Computed values

crystal	symmetry	case	functional	work function Φ [eV]	experiment
orthorhombic iron diselenide	-	(100) slab, 16.5 Å thin film	DFT (r2SCAN)	4.66	-
TiNiSi2 (titanium nickel silicide)	Pmn2_1, No. 31	(100) slab, 3.8 Å thin film	DFT-PBEsol	4.56	-
Ta2PdS6 (tantalum palladium sulfide)	C2/m, No. 12	sheet, 2-layer	vdW-DF-cx	5.58	-
rock-salt ZrN	Fm-3m	(110) surface, 4.9 Å film	DFT-PBEsol	3.22	ZrN (Fm-3m): work function 3.9 eV
LaNiZnSi (lanthanum nickel zinc silicide)	Cmmm, No. 65	(100) slab, 8.3 Å thin film	DFT (r2SCAN)	3.67	-
C1 N2 Zr3	I4/mmm, No. 139	(001) slab, 13.8 Å thin film	DFT (r2SCAN)	2.27	-
Li2AgAl	F-43m	(110) surface, 6.6 Å film	DFT-PBE	3.70	-
ThGe2	-	(001) film, about 10 Å thick, with Zr for the outermost Th	DFT-PBEsol	4.18	-